GGA-PBEsol gives Pb_Mo (6-fold site) in ordered W₀.₅Mo₄.₅Ge₃ (C2) (sublattice concentration 1/18) a substitutional energy of 4.31 eV.
LDA predicts that BaGeTe₃ (P1̄) (remark: doubtful: it includes the strain energy of another functional's geometry) has a ΔEf of -0.66 eV per atom.
r²SCAN predicts that the (110) surface of Co3Al2Si (P4/mmm) (5.9 Å film) has a magnetization M of 0.25 μ_B/atom.
HSE predicts that the (110) surface of TiVMoCo (P4mm) (10.6 Å film) has a workfunction of 4.41 eV.